- sapphire (aluminium oxide), Mo-on-Al substitution, charge 0, spin 3/2, about C3 symmetry: DD-PBE0 on HSE06 geometries N↑ − N↓ summed over all Al atoms 0.05 electrons, N↑ − N↓ summed over all Mo atoms 2.40 electrons, N↑ − N↓ summed over all O atoms 0.55 electrons
- wurtzite AlN (P63mc), Mg on Al's site next to interstitial H, charge +1, spin 1/2, about Cs symmetry: DD-PBE0 on HSE06 geometries N↑ − N↓ summed over all Al atoms -0.01 electrons, N↑ − N↓ summed over all H atoms 0.00 electrons, N↑ − N↓ summed over all Mg atoms 0.02 electrons, N↑ − N↓ summed over all N atoms 0.98 electrons